Calculated properties

Task: estimate the DFT-r2SCAN result for barium manganese arsenide [No. 139].
Answer: effective mass of electrons 0.38 m_e

Task: estimate the DFT-r2SCAN result for MnScInS3 [Pnma].
Answer: effective mass of electrons 1.00 m_e

Q: What does r2SCAN+rVV10 give for Bi3GaTe6 [Cmc21]?
A: The effective mass of electrons is 0.26 m_e.

Q: What does DFT-r2SCAN give for Ba2PuO5(OH) [P1]?
A: The effective mass of electrons is 27.00 m_e.

Q: What does r2SCAN+U give for Mn$_{3}$Cr$_{2}$VP$_{6}$O$_{24}$ [No. 1]?
A: The effective mass of electrons is 1.80 m_e.

Q: What does r2SCAN+rVV10 give for C$_{10}$H$_{14}$O$_{4}$ [No. 5]?
A: The effective mass of electrons is 5.30 m_e.

Task: estimate the DFT-r2SCAN result for PbNaP$_{3}$O$_{9}$ [No. 2].
Answer: effective mass of electrons 1.90 m_e

Q: What does r2SCAN+U give for heterosite iron phosphate?
A: The effective mass of electrons is 18.00 m_e.

Task: estimate the r2SCAN+U result for InMnCsF$_{6}$ [No. 74].
Answer: effective mass of electrons 0.61 m_e

Task: estimate the DFT-r2SCAN result for AgHfB$_{2}$O$_{6}$ [No. 15].
Answer: effective mass of electrons 5.80 m_e

Task: estimate the r2SCAN+U+rVV10 result for RbLiCrCl6 [C2].
Answer: effective mass of electrons 2.30 m_e

Q: What does r2SCAN+rVV10 give for C4H2KN5O6 [P21/c]?
A: The effective mass of electrons is 7.20 m_e.

Q: What does r2SCAN+rVV10 give for C$_{8}$H$_{12}$Cu$_{2}$O$_{8}$P$_{2}$ [No. 14]?
A: The effective mass of electrons is 31.00 m_e.

Task: estimate the DFT-r2SCAN result for Cr$_{4}$AlAgS$_{8}$ [No. 216].
Answer: effective mass of electrons 0.91 m_e

Q: What does r2SCAN+U give for Mn$_{3}$Ca$_{2}$O$_{8}$ [No. 12]?
A: The effective mass of electrons is 2.00 m_e.

Q: What does r2SCAN+rVV10 give for Cs3Ac2NpTe6 [C2/m]?
A: The effective mass of electrons is 0.54 m_e.

Task: estimate the DFT-r2SCAN result for half-Heusler yttrium palladium bismuthide.
Answer: effective mass of electrons 0.49 m_e

Q: What does r2SCAN+rVV10 give for barium zirconium selenide [No. 62]?
A: The effective mass of electrons is 0.73 m_e.

Q: What does r2SCAN+rVV10 give for Li2CuIBr2 [Cmc21]?
A: The effective mass of electrons is 0.34 m_e.

Task: estimate the DFT-r2SCAN result for ZrTe$_{3}$O$_{8}$ [No. 206].
Answer: effective mass of electrons 1.00 m_e

Q: What does DFT-r2SCAN give for Ca2MgCrN4 [Pmn21]?
A: The effective mass of electrons is 3.70 m_e.

Q: What does r2SCAN+rVV10 give for Ag1 Ca1 Sc1 Te3 [Cmcm, No. 63]?
A: The effective mass of electrons is 0.77 m_e.

Q: What does DFT-r2SCAN give for PdLiRbF$_{6}$ [No. 149]?
A: The effective mass of electrons is 20.00 m_e.

Task: estimate the DFT-r2SCAN result for CeLaO$_{2}$Se [No. 156].
Answer: effective mass of electrons 2.50 m_e